MACE-MPA-0 (machine-learned potential) gives RhCu2Al4 in Cmmm an incompressibility of 138 GPa. SevenNet-l3i5 (machine-learned potential) predicts that the scandium oxide Sc3O in R-3c has a volume per atom of 17.6 Å³ per atom.